Q: What does DFT-HSE06 give for orthorhombic O8Sn3Ti (Immm, orthorhombic) (+2% biaxial strain in the (001) plane)?
A: The average electron effective mass is 0.38 m_0.